Calculated properties

At the r²SCAN+rVV10 level, one Xe atom in amorphous silicon oxycarbide with 9% C and no H (modelled as Si42C10O64) (remark: not checked against measurements; the glass is a bond-switching model) shows a binding energy at the deepest site in the host (free gas as zero, negative if bound, median across 5 cells) of -0.42 eV and a solution energy E_sol including ZPE at the lowest-energy site (vs. the free gas, negative = bound, median of 5 cells) of -0.41 eV.

At the r²SCAN+rVV10 level, one Ar atom in porous organosilica glass (SiCOH) with Me/Si = 2/3 (simulation cell: Si27C18O45H54) (remark: not checked against measurements; the glass is a bond-switching model) shows a binding energy at the deepest site in the host (free gas as zero, negative if bound, median across 5 cells) of -0.19 eV and a solution energy E_sol including ZPE at the lowest-energy site (vs. the free gas, negative = bound, median of 5 cells) of -0.18 eV.

At the r²SCAN+rVV10 level, one HF molecule in organosilicate glass (SiCOH) with one methyl group to each Si (modelled as Si22C22O33H66) (remark: not checked against measurements; the glass is a bond-switching model) shows a binding energy at the deepest site in the host (free gas as zero, negative if bound, median across 5 cells) of -0.57 eV and a solution energy E_sol including ZPE at the lowest-energy site (vs. the free gas, negative = bound, median of 5 cells) of -0.49 eV.

At the r²SCAN+rVV10 level, one H2 molecule in AlN (amorphous) (remark: not checked against measurements; a learned potential made the glass; for the intact gas, which may also react with the glass) shows a binding energy at the deepest site in the host (free gas as zero, negative if bound, median across 5 cells) of 0.58 eV and a solution energy E_sol including ZPE at the lowest-energy site (vs. the free gas, negative = bound, median of 5 cells) of 0.75 eV.

At the rev-vdW-DF2 on r²SCAN+rVV10 geometries level, one Kr atom in Al2O3 (amorphous) (remark: not checked against measurements; a learned potential made the glass) shows a binding energy at the deepest site in the host (free gas as zero, negative if bound, median across 5 cells) of 1.71 eV.

According to rev-vdW-DF2 on r²SCAN+rVV10 geometries, one Kr atom in Si2N2O (amorphous) (remark: not checked against measurements; a learned potential made the glass; in some cells counted from a lower form of the glass) has a binding energy at the deepest site in the host (free gas as zero, negative if bound, median across 5 cells) of 0.67 eV.

At the r²SCAN+rVV10 level, one Xe atom in amorphous hydrogenated silicon carbide (a-SiC:H) containing 42 at.% hydrogen (Si40C44H60 model) (remark: not checked against measurements; the glass is a bond-switching model) shows a binding energy at the deepest site in the host (free gas as zero, negative if bound, median across 5 cells) of 0.60 eV and a solution energy E_sol including ZPE at the lowest-energy site (vs. the free gas, negative = bound, median of 5 cells) of 0.61 eV.

At the r²SCAN on r²SCAN+rVV10 geometries level, one H2 molecule in BPSG with an atomic ratio B:P:Si = 3:2:14 (modeled as Si28B6P4O75) (remark: not checked against measurements; the glass is a bond-switching model) shows a binding energy at the deepest site in the host (free gas as zero, negative if bound, median across 5 cells) of -0.05 eV.

At the r²SCAN+rVV10 level, one Ne atom in hydrogenated amorphous silicon carbonitride (SiCN:H) with 39% H (modelled as Si36N22C28H54) (remark: not checked against measurements; the glass is a bond-switching model) shows a binding energy at the deepest site in the host (free gas as zero, negative if bound, median across 5 cells) of -0.13 eV and a solution energy E_sol including ZPE at the lowest-energy site (vs. the free gas, negative = bound, median of 5 cells) of -0.12 eV.

At the r²SCAN+rVV10 level, one H2O molecule in a-C:H network whose H atomic fraction is 36% (represented by C96H54) (remark: not checked against measurements; the glass is a bond-switching model; for the intact gas, which may also react with the glass) shows a binding energy at the deepest site in the host (free gas as zero, negative if bound, median across 5 cells) of -0.55 eV and a solution energy E_sol including ZPE at the lowest-energy site (vs. the free gas, negative = bound, median of 5 cells) of -0.51 eV.

At the r²SCAN+rVV10 level, one He atom in amorphous Si4O5N2 (remark: not checked against measurements; a learned potential made the glass) shows a binding energy at the deepest site in the host (free gas as zero, negative if bound, median across 5 cells) of -0.04 eV and a solution energy E_sol including ZPE at the lowest-energy site (vs. the free gas, negative = bound, median of 5 cells) of -0.02 eV.

According to r²SCAN on r²SCAN+rVV10 geometries, one H2O molecule in La2O3 (amorphous) (remark: not checked against measurements; a learned potential made the glass; for the intact gas, which may also react with the glass; in some cells a structure isn't fully relaxed, or the energy may include a settling of the glass) has a binding energy at the deepest site in the host (free gas as zero, negative if bound, median across 4 cells) of -0.88 eV.

According to r²SCAN on r²SCAN+rVV10 geometries, one Cl2 molecule in P-doped amorphous SiO2 (PSG) with eight Si atoms for every P atom (simulation cell Si32P4O74) (remark: not checked against measurements; the glass is a bond-switching model) has a binding energy at the deepest site in the host (free gas as zero, negative if bound, median across 5 cells) of 0.00 eV.

At the PBE0-D3(BJ) on r²SCAN+rVV10 geometries level, one H2 molecule in InGaZnO4 (amorphous) (remark: not checked against measurements; a learned potential made the glass; for the intact gas, which may also react with the glass; in some cells the energy may include a settling of the glass) shows a binding energy at the deepest site in the host (free gas as zero, negative if bound, median across 5 cells) of 0.16 eV.

According to rev-vdW-DF2 on r²SCAN+rVV10 geometries, one HF molecule in a-SiCN:H with 21 at.% H (modeled as Si46N32C26H28) (remark: not checked against measurements; the glass is a bond-switching model; for the intact gas, which may also react with the glass) has a binding energy at the deepest site in the host (free gas as zero, negative if bound, median across 5 cells) of -0.72 eV.

At the r²SCAN on r²SCAN+rVV10 geometries level, one NH3 molecule in amorphous SiO2 (remark: not checked against measurements; a learned potential made the glass) shows a binding energy at the deepest site in the host (free gas as zero, negative if bound, median across 5 cells) of -0.52 eV.